{"compound": "Si₂H₆(a) → SiH₃SiH₂(a) + H(a) on Si-terminated Mo₃Si(110) predosed to a coverage of 17.0 O atoms/nm²", "system": "1.35 nm² of surface per periodic cell", "method": "RPBE//rev-vdW-DF2", "remark": "the layer has a lower arrangement that the search missed; the barrier may be too high, as the path starts above the reactants' lowest state; the surface itself rearranges; counts from the reactant's rearranged layer; the top may be too high, as its layer is in a higher form than the reactant's; the search may have missed a lower arrangement of the layer; may include a further rebuilding of the surface", "E_TS − E(gas-phase reactant) [eV]": 4.72}
{"compound": "α-cristobalite SiO₂(101) surface with 4.9 single silanol groups per nm²", "system": "band of the antisymmetric C-H stretch of CH3 bonded to Si (6 modes per cell) at the reacting site before the step O-SiMe3* + SiCl4 → O-SiCl3* + SiMe3Cl (earlier: SiMe3(NMe2) binds at O-H and loses NMe2 as HNMe2), cell covering 1.6 square nanometres", "method": "PBEsol", "remark": "not checked against measurements", "IR intensity per cell with the field normal to the surface [km/mol]": 7.8}
{"compound": "O interstitial defect near the HfO₂–GaN(0001) interface", "system": "4.4 Å into amorphous HfO₂ from interface 2 (N face, (0001̄), of GaN against HfO₂), bonded to 3 Hf + 1 O at charge 0 and to 4 Hf at charge -2", "method": "HSE06", "remark": "one site in one model; a metastable level; includes a wider rearrangement of the stack; not converged with the cell's size; this method missed its lab check", "Fermi level position above the GaN VBM where the stable charge state changes between 0 and -1 [eV]": 1.40, "conduction band minimum of GaN minus the (0/-1) charge transition level [eV]": 1.81, "E_t − E_v (0/-1), a-HfO₂ [eV]": 2.30, "E_C − E_t (0/-1, a-HfO₂) [eV]": 3.26}
{"compound": "loss of CH₃C(CH₂)CH₃ from adsorbed Zr(CH₃C(CH₂)CH₃)Cl₃, giving ZrCl₃* + CH₃C(CH₂)CH₃* on Al-terminated D023-ZrAl₃(110)", "method": "rev-vdW-DF2", "transition-state Zr–C bond length for the bond being broken [Å]": 4.05, "TS imaginary mode frequency with a frozen slab (absolute value) [cm⁻¹]": 84, "net QTAIM charge on the adsorbate in the transition state [e]": -1.97, "ΔZPE‡ (forward) [eV]": -0.04}
{"compound": "wurtzite ZnO with Zr on 4.17% of the cation sites and compensating vacancies on 4.17% of the cation sites", "system": "stress-free, one quasi-random Zn44Zr2O48 cell", "method": "r²SCAN+rVV10", "remark": "not checked against measurements", "longitudinal acoustic velocity along c (open circuit) [km/s]": 5.70}
{"compound": "gaseous CoCp(C2H4)", "system": "name: (cyclopentadienyl)(ethylene)cobalt", "method": "binary-encounter-Bethe (BEB) theory on G0W0 levels//ωB97X-D3(BJ)", "remark": "not checked against measurements", "maximum of the total ionization cross section σ_ion(E) for electron collisions [Å²]": 21.8, "electron kinetic energy at the ionisation cross-section peak (E_peak) [eV]": 80}
{"compound": "Si(110) slab with H atoms on the remaining surface sites", "system": "band of the umbrella of SiH3 bonded to Si (one mode per cell) at the reacting site after the step Si2H6(g) → Si2H5* + H* (at two bonded surface atoms (bare Si and bare Ge)), cell covering 1.3 square nanometres", "method": "rev-vdW-DF2", "remark": "the product may have lower forms", "wave number (harmonic) [cm⁻¹]": 837}
{"compound": "Bi-doped Si₃Ge (P-4m2, 1.56% of Ge sites substituted, 1.9×10²⁰ cm⁻³)", "system": "ordered alloy, neutral dopants in a periodic supercell, undoped r2SCAN lattice parameters, -42m site symmetry", "method": "r²SCAN", "remark": "not checked against measurements", "average Bi nearest-neighbor distance [Å]": 2.634, "distance of Bi from the ideal lattice position [Å]": 0.00, "mean nearest-neighbour distance at the substitution site in the pristine host [Å]": 2.396}
{"compound": "wurtzite GaN", "space_group": "P63mc", "system": "Be on Ga's site next to F on N's site, charge +1, atom: F with 3 Ga at 2.10 to 2.15 Å and 1 Be at 2.60 Å, part of the defect", "method": "PBEsol ΔSCF on r²SCAN geometries", "remark": "such values missed their lab check, which had only other elements", "F 1s core-level binding energy shift relative to substitutional F on the N site in charge state +2 [eV]": -0.53}
{"compound": "rutile TiO2 with 1 La for Ti and 1 P for Ti in 16 formula units", "system": "lowest arrangement found, stress-free, space group P1, the ideal rutile cell's axes a ≤ b, single domain at 0 K and fixed strain", "method": "PBEsol", "remark": "the same calculation in r2SCAN+rVV10 missed its lab check; the rutile cell is partly reconstructed; the rutile cell can't hold a distortion that may lower it; the cell is polar, so this may be a frozen ferroelectric's response; undoped rutile TiO2 comes out much too soft", "mean static relative permittivity": 78.6, "zero-frequency relative permittivity along a": 64.9, "static permittivity ε_b": 71.9, "c-axis static dielectric constant": 99.0}
{"compound": "Ge(110), with one H on each top Ge atom", "system": "etch step Cl2(g) → Cl (on a further Ge) + Cl (on the site's own Ge), with the surface's Ge-Ge and Ge-Ge parted, and Ge-H formed (the first reaction of Cl2 near the Ge-Ge chain bond of (*Ge)(*GeH)2GeH), 1.36 nm² cell", "method": "RPBE//r²SCAN+rVV10", "remark": "not checked against measurements", "ΔE_ads prior to reaction (< 0 when bound) [eV]": 0.01, "E(product) − E(separated reactants) [eV]": -0.92}
{"compound": "clean (110) surface of tungsten", "system": "C atom (bonded to H and 2 C, and to W of the surface) of intact adsorbed Ru(EtCp)2, adsorption density 0.88 nm⁻²", "method": "RPBE ΔSCF on r²SCAN+rVV10 geometries", "remark": "not checked against measurements; partly dissociated, with a bond stretched by over 18%", "C 1s core-level shift (CLS), vacuum-aligned by adding the adsorbate-free surface's work function, referenced to C bonded to H, 2 C and Ru in an isolated Ru(EtCp)2 molecule (heavy-neighbour distances 1.43, 1.43 and 2.18 Å) [eV]": -1.28}
{"compound": "β-gallia", "system": "Zr_Ga-Hᵢ associate, charge 0, at a 6-fold site of Ga, Cs symmetry, local vibrational mode: the highest of 3", "method": "r²SCAN", "Δω_harm (H→D at the defect) [cm⁻¹]": -413.5, "ratio of harmonic wavenumbers before and after replacing the H atom in the defect with deuterium": 1.376}
{"compound": "the reaction Ni(tmeda)Cl2* → Ni(tmeda)Cl* + Cl* on Al/Ni-terminated NiAl(110) precovered with 7.3 CH3 per nm²", "system": "1.64 nm² cell, tmeda: tetramethylethylenediamine", "method": "harmonic transition-state theory on rev-vdW-DF2", "remark": "this method missed its lab check on clean surfaces' barriers; only an estimate, as no saddle converged; may be too fast, as any rise to the separated fragments isn't counted", "base-10 logarithm of the forward reaction rate constant in s⁻¹ at 200 °C": 6.3, "base-10 logarithm of the forward reaction rate constant in s⁻¹ at 300 °C": 7.4, "base-10 logarithm of the forward reaction rate constant in s⁻¹ at 400 °C": 8.2}
{"compound": "unsupported (001) nanosheet comprising 6 cationic layers of m-HfO₂ (P21/c)", "system": "p(2×1), clean surfaces, 2 substitutional Lu at Hf sites with 1 O vacancy per 53 Å² cell, dopants in the middle of the film", "method": "r²SCAN on r²SCAN+rVV10 geometries", "remark": "not checked against measurements", "Lu dopant solution energy vs. bixbyite Lu₂O₃ taken in and monoclinic HfO₂ expelled [eV per Lu]": 0.804, "absolute difference in vacuum-level step between the doped and undoped films [eV]": 0.19}
{"compound": "titanium monocarbide", "space_group": "Fm3̄m", "system": "point defect Be_C", "method": "r²SCAN", "partial charge on beryllium from Bader analysis [e]": -0.39, "Be magnetic moment [μ_B]": 0, "trace of the relaxation volume tensor [Å³]": 5.5, "shortest beryllium-titanium distance [Å]": 2.31}